According to SevenNet-0 (machine-learned potential), MgYAuPb (F$\bar{4}$3m, No. 216) (+2% biaxial strain in the (001) plane, other dimensions held) has a frequency of the lowest Γ-point optical mode (negative values denote imaginary frequencies) of 40.97 cm⁻¹. At the DFT (r2SCAN) level, Al4As3P (P-43m) shows a frequency of the lowest Γ-point optical mode (negative values denote imaginary frequencies) of 109.1 cm⁻¹. According to MACE-MPA-0 (machine-learned potential), RuCoB$_2$ (P2$_1$/m, No. 11) has a frequency of the lowest Γ-point optical mode (negative values denote imaginary frequencies) of 103.6 cm⁻¹. According to DFT-LDA, a two-dimensional (2D) nanosheet of ZrNBr (-2% biaxial strain in its plane) has a frequency of the lowest Γ-point optical mode (negative values denote imaginary frequencies) of 37.21 cm⁻¹. According to DFT (PBEsol), CaAu$_2$Si$_2$ (I4/mmm, No. 139) (on the lattice of CaNi2Si2) has a frequency of the lowest Γ-point optical mode (negative values denote imaginary frequencies) of 88.27 cm⁻¹. According to PET-OMAD-S+D3(BJ) (machine-learned potential), GaN (+2.4% biaxial strain in the (10-10) plane) has a frequency of the lowest Γ-point optical mode (negative values denote imaginary frequencies) of 129.8 cm⁻¹. According to PET-MAD-S 1.6 (machine-learned potential), NaYF$_4$ (R$\bar{3}$m, No. 166) (+1.5% uniaxial strain along [0001]) has a frequency of the lowest Γ-point optical mode (negative values denote imaginary frequencies) of 110.7 cm⁻¹. At the MACE-MPA-0 (machine-learned potential) level, KLaTi2O6 (Amm2) shows a frequency of the lowest Γ-point optical mode (negative values denote imaginary frequencies) of 58.02 cm⁻¹. At the PET-OMat-S (machine-learned potential) level, K$_3$Mo$_2$O$_7$I (P6$_3$/mmc, No. 194) shows a frequency of the lowest Γ-point optical mode (negative values denote imaginary frequencies) of 17.11 cm⁻¹. According to PET-OMAD-S (machine-learned potential), a two-dimensional (2D) nanosheet of MoSe$_2$ (+2% uniaxial strain in its plane, at right angles to a shortest lattice vector) has a frequency of the lowest Γ-point optical mode (negative values denote imaginary frequencies) of 161.1 cm⁻¹. At the MACE-MPA-0+D3(BJ) (machine-learned potential) level, ordered InSe$_{0.5}$S$_{0.5}$ (P$\bar{3}$m1, No. 164) shows a frequency of the lowest Γ-point optical mode (negative values denote imaginary frequencies) of 20.49 cm⁻¹. According to RPBE, ordered Mg$_{0.5}$Cd$_{0.5}$S (R3m, No. 160) (-2% biaxial strain in the (0001) plane) has a frequency of the lowest Γ-point optical mode (negative values denote imaginary frequencies) of 66.96 cm⁻¹. According to AM05, ordered Cd$_{0.5}$Zn$_{0.5}$S (P3m1, No. 156) has a frequency of the lowest Γ-point optical mode (negative values denote imaginary frequencies) of 59.38 cm⁻¹. According to PET-MAD-S 1.6 (machine-learned potential), ordered Hf$_{0.5}$Ti$_{0.5}$NbN$_2$ (P2/m, No. 10) has a frequency of the lowest Γ-point optical mode (negative values denote imaginary frequencies) of -234.2 cm⁻¹. According to DFT (PBEsol), MgGeNP (P3m1, No. 156) (-1% uniaxial strain along [11-20]) has a frequency of the lowest Γ-point optical mode (negative values denote imaginary frequencies) of 134.8 cm⁻¹, a one-third of the trace of the high-frequency dielectric tensor of 8.044 and a directionally averaged long-wavelength refractive index of 2.836. According to MACE-MPA-0 (machine-learned potential), W$_2$MoSi$_6$ (C2/m, No. 12) (-0.5% biaxial strain in the (010) plane) has a frequency of the lowest Γ-point optical mode (negative values denote imaginary frequencies) of 119.0 cm⁻¹. According to MACE-MPA-0 (machine-learned potential), Nb2C (P-3m1) (+0.8% biaxial strain in the (0001) plane) has a frequency of the lowest Γ-point optical mode (negative values denote imaginary frequencies) of 150.7 cm⁻¹. At the PET-OMat-S (machine-learned potential) level, ordered Ge$_{0.125}$Si$_{0.875}$ (Pmm2, No. 25) (at 4 GPa) shows a frequency of the lowest Γ-point optical mode (negative values denote imaginary frequencies) of 106.9 cm⁻¹. At the MACE-MPA-0 (machine-learned potential) level, ordered Sn$_{0.5}$Si$_{0.5}$O$_2$ (P6$_3$, No. 173) shows a frequency of the lowest Γ-point optical mode (negative values denote imaginary frequencies) of -66.23 cm⁻¹. At the EAM (force field) level, Re (P6$_3$/mmc, No. 194) (+2% uniaxial strain along [0001]) shows a frequency of the lowest Γ-point optical mode (negative values denote imaginary frequencies) of 85.55 cm⁻¹. According to rigid-ion Morse (force field), Ca$_2$SnO$_4$ (Pbam, No. 55) has a frequency of the lowest Γ-point optical mode (negative values denote imaginary frequencies) of 93.32 cm⁻¹. According to DFT (PBE), TaNb$_2$VO$_{10}$ (Amm2, No. 38) has a frequency of the lowest Γ-point optical mode (negative values denote imaginary frequencies) of -143.0 cm⁻¹. At the PET-OMat-S (machine-learned potential) level, Sr$_2$PdWO$_6$ (Fm$\bar{3}$m, No. 225) shows a frequency of the lowest Γ-point optical mode (negative values denote imaginary frequencies) of -182.8 cm⁻¹. At the BLYP level, Cs2BrI (P4/mmm) shows a frequency of the lowest Γ-point optical mode (negative values denote imaginary frequencies) of 20.99 cm⁻¹. At the SevenNet-l3i5 (machine-learned potential) level, Hf$_3$Mo$_3$Sn$_2$ (R32, No. 155) shows a frequency of the lowest Γ-point optical mode (negative values denote imaginary frequencies) of 85.50 cm⁻¹. At the PET-MAD-S 1.6+D3(BJ) (machine-learned potential) level, trigonal Se (P3$_2$21, No. 154) (remark: doubtful: it relaxed to a cell whose proportions differ from the given one's by over 8%) shows a frequency of the lowest Γ-point optical mode (negative values denote imaginary frequencies) of 93.43 cm⁻¹. According to DFT (PBEsol), a two-dimensional (2D) nanosheet of WTe$_2$ (-0.5% biaxial strain in its plane) has a frequency of the lowest Γ-point optical mode (negative values denote imaginary frequencies) of 122.3 cm⁻¹. At the PET-MAD-S 1.6 (machine-learned potential) level, In$_6$SbAs$_2$P$_3$ (P31m, No. 157) (+1% biaxial strain in the (0001) plane) shows a frequency of the lowest Γ-point optical mode (negative values denote imaginary frequencies) of 48.62 cm⁻¹. According to DFT (r2SCAN), ordered BaZr$_{0.5}$Ti$_{0.5}$O$_3$ (Fm$\bar{3}$m, No. 225) has a frequency of the lowest Γ-point optical mode (negative values denote imaginary frequencies) of 120.3 cm⁻¹, a one-third of the trace of the high-frequency dielectric tensor of 5.130, a directionally averaged long-wavelength refractive index of 2.265 and a linear birefringence (e-ray index minus o-ray index) of 0.000. At the PET-MAD-S 1.6 (machine-learned potential) level, ScBN$_2$ (R3m, No. 160) shows a frequency of the lowest Γ-point optical mode (negative values denote imaginary frequencies) of 55.05 cm⁻¹. At the DFT-LDA level, 2H-Si$_{0.5}$Ge$_{0.5}$ (+2% uniaxial strain along [1-100]) shows a frequency of the lowest Γ-point optical mode (negative values denote imaginary frequencies) of 69.59 cm⁻¹. According to DFT (PBE), ordered Mg$_{0.5}$Zn$_{0.5}$O (R$\bar{3}$m, No. 166) has a frequency of the lowest Γ-point optical mode (negative values denote imaginary frequencies) of 151.6 cm⁻¹, a one-third of the trace of the high-frequency dielectric tensor of 4.066, a directionally averaged long-wavelength refractive index of 2.017 and a linear birefringence (e-ray index minus o-ray index) of -0.015.